With r²SCAN, we obtain for zinc metagermanate ilmenite a volume of 9.9 Å³ per atom.
Calculations on GaCrGeS5 in P1 with r2SCAN+rVV10 yield a volume of 20.8 Å³ per atom.